Calculated properties

Calculations on a (001) film of MoCo2B4 (about 12 Å thick, with Ru for the outermost Co) with DFT-r2SCAN yield a density of states N(E) averaged over approximately EF ± 0.2 eV of 0.324 states/eV per atom. Calculations on a film with its surfaces parallel to the (10-10) planes of TiS (≈8-Å-thick layer) with DFT-r2SCAN yield a density of states N(E) averaged over approximately EF ± 0.2 eV of 0.961 states/eV per atom. Calculations on a (110) film of Ni2ZnGa (about 8 Å thick) with DFT-PBEsol yield a density of states N(E) averaged over approximately EF ± 0.2 eV of 0.538 states/eV per atom. With DFT-PBEsol, we obtain for a (110) film of Sn (about 10 Å thick) a density of states N(E) averaged over approximately EF ± 0.2 eV of 0.557 states/eV per atom. With DFT-PBEsol, we obtain for the (100) surface of Pd4S [P-421c] (7.7 Å film) a density of states N(E) averaged over approximately EF ± 0.2 eV of 0.704 states/eV per atom. With DFT-PBEsol, we obtain for a CuZn(11-20) slab [R-3m, #166] (thickness t = 7.9 Å) (remark: doubtful) a density of states N(E) averaged over approximately EF ± 0.2 eV of 0.294 states/eV per atom. Calculations on TiSn2Se6 [C2/m] with DFT-r2SCAN yield a density of states N(E) averaged over approximately EF ± 0.2 eV of 0.186 states/eV per atom. With DFT (LDA), we obtain for the (100) surface of ZrCoH3 [Cmcm] (3.5 Å film) a density of states N(E) averaged over approximately EF ± 0.2 eV of 0.420 states/eV per atom, a spin polarisation in the vicinity of the Fermi level of -14.26 % and a largest single-site spin moment (m_max) of 1.135 Bohr magnetons. Calculations on a Cu4Al3(100) slab [C2/m, #12] (thickness t = 4.2 Å) with DFT-PBEsol yield a density of states N(E) averaged over approximately EF ± 0.2 eV of 0.403 states/eV per atom. Calculations on a C54 TiSi2(100) slab (thickness t = 3.6 Å) with DFT (LDA) yield a density of states N(E) averaged over approximately EF ± 0.2 eV of 0.659 states/eV per atom. Calculations on an orthorhombic MnP(100) slab [Pnma, #62] (thickness t = 10.4 Å) with DFT-PBE yield a density of states N(E) averaged over approximately EF ± 0.2 eV of 0.647 states/eV per atom, a spin polarisation in the vicinity of the Fermi level of -12.81 % and a largest single-site spin moment (m_max) of 2.432 Bohr magnetons. With DFT-PBE, we obtain for a TiCrSe2(10-10) slab [P-3m1, #164] (thickness t = 6.4 Å) (remark: doubtful) a density of states N(E) averaged over approximately EF ± 0.2 eV of 0.374 states/eV per atom and a spin polarisation in the vicinity of the Fermi level of 21.00 %. Calculations on a Pt(001) slab (thickness t = 15.9 Å) with DFT-r2SCAN yield a density of states N(E) averaged over approximately EF ± 0.2 eV of 1.871 states/eV per atom. With DFT-PBE, we obtain for a PtCoO2 delafossite(11-20) slab (thickness t = 8.4 Å) a density of states N(E) averaged over approximately EF ± 0.2 eV of 0.525 states/eV per atom. With DFT (LDA), we obtain for an orthorhombic PtGe(001) slab (thickness t = 12.1 Å) a density of states N(E) averaged over approximately EF ± 0.2 eV of 0.351 states/eV per atom. With DFT-PBEsol, we obtain for ZrTiSi4 [F222, #22] a density of states N(E) averaged over approximately EF ± 0.2 eV of 0.365 states/eV per atom. Calculations on Ni2GaAs [Pmn21] with DFT-PBE yield a density of states N(E) averaged over approximately EF ± 0.2 eV of 0.359 states/eV per atom. With PW91, we obtain for the (111) surface of Pd [Fm-3m] (9.0 Å film) a density of states N(E) averaged over approximately EF ± 0.2 eV of 2.089 states/eV per atom. Calculations on the (110) surface of PtGa4 [Ccce] (5.0 Å film) with DFT-r2SCAN (remark: doubtful) yield a density of states N(E) averaged over approximately EF ± 0.2 eV of 0.353 states/eV per atom. With DFT-PBEsol, we obtain for SrFe2O3 [Cmmm] a density of states N(E) averaged over approximately EF ± 0.2 eV of 0.739 states/eV per atom, a spin polarisation in the vicinity of the Fermi level of -63.57 % and a largest single-site spin moment (m_max) of 2.456 Bohr magnetons. With RPBE, we obtain for the (110) surface of Ti2HfCN2 [I4/mmm] (6.6 Å film) a density of states N(E) averaged over approximately EF ± 0.2 eV of 0.280 states/eV per atom. Calculations on an Ir(001) slab (thickness t = 3.8 Å) with optB86b-vdW yield a density of states N(E) averaged over approximately EF ± 0.2 eV of 1.821 states/eV per atom. Calculations on a TaPtSi2(100) slab [Pmn2_1, #31] (thickness t = 5.2 Å) with revPBE yield a density of states N(E) averaged over approximately EF ± 0.2 eV of 0.518 states/eV per atom. Calculations on a (110) film of RuIrSi2 (about 15 Å thick, with Ni for the outermost Ru) with DFT-r2SCAN yield a density of states N(E) averaged over approximately EF ± 0.2 eV of 0.488 states/eV per atom.